We ran PBEsol on orthorhombic SbTaSe4 [Cmmm] and found that its near-Fermi-level density of states (DOS, window half-width ≈ 0.2 eV) is 0.273 states/eV per atom.
When tetragonal TaSi2 [I4/mmm] is calculated with PBE, the near-Fermi-level density of states (DOS, window half-width ≈ 0.2 eV) is 0.282 states/eV per atom.
We ran PBE on tetragonal LuNi2B2C [I4/mmm] (+3.6% biaxial strain in the (110) plane) and found that its near-Fermi-level density of states (DOS, window half-width ≈ 0.2 eV) is 0.491 states/eV per atom.
We ran r²SCAN+rVV10 on orthorhombic LiSn2B4 [Amm2] (on the lattice of LiSn2C4) (remark: doubtful) and found that its near-Fermi-level density of states (DOS, window half-width ≈ 0.2 eV) is 0.376 states/eV per atom.